First-principles data

We ran ωB97M-V without VV10//ωB97X-D3(BJ) on gaseous Si2HCl5 (name: pentachlorodisilane) and found that its dipole moment μ is 0.84 D and its mean static electronic polarizability ⟨α⟩ is 17.7 Å^3.
We ran PBE0-D3(BJ) on gaseous CuCl(py) (py: pyridine) and found that its μ is 10.24 D, its ε<sub>HOMO</sub> is -6.51 eV, its calculated H-L gap is 4.24 eV, its zero-point vibrational energy is 243.1 kJ mol⁻¹, its S° at T = 298 K is 368 J/(mol K) and its calculated harmonic wavenumber of the strongest IR absorption band is 716 cm-1.